AuBiS [No. 1] | PET-OMat-S (machine-learned potential) | compression modulus: 26 GPa
Yb4SiSe3 [No. 13] | PET-OMat-S (machine-learned potential) | compression modulus: 76 GPa
Ni2InCuSn4 [No. 164] | HSE06 | compression modulus: 84 GPa
RuPtAg2Al4 [P4mm] | PBEsol | compression modulus: 147 GPa
Y3PdNiCuSi3 [No. 174] | SevenNet-0 (machine-learned potential) | compression modulus: 99 GPa
Mn2Fe5Ga [No. 139] | PBEsol | compression modulus: 193 GPa
PbTi4O9 [No. 5] | r²SCAN | compression modulus: 86 GPa
ordered In0.8Al0.2P0.8Sb0.2 [No. 44] | PBEsol | compression modulus: 64 GPa
Fe4CuPd2Ni [No. 123] | EAM (force field) | compression modulus: 142 GPa
ordered LaTiHf0.5Zr0.5Pt2 [No. 21] | HSE06 | compression modulus: 125 GPa
Mn3Pt [No. 223] | HSE06 (remark: not the ground state) | compression modulus: 102 GPa [observed: Mn3Pt (Pm-3m): bulk modulus = 111 GPa]
PbMn2F6 [P-31m] | PET-OMat-S (machine-learned potential) | compression modulus: 59 GPa
In5GaP3Sb3 [P3m1] | PET-MAD-S 1.6 (machine-learned potential) | compression modulus: 53 GPa
CsTlSnF6 [No. 149] | SevenNet-l3i5 (machine-learned potential) | compression modulus: 16 GPa
Cs2InCl5 [No. 123] | PET-OMat-S (machine-learned potential) | compression modulus: 10 GPa
Na2HgSiSe3Te [Cm] | PET-MAD-S 1.6 (machine-learned potential) | compression modulus: 26 GPa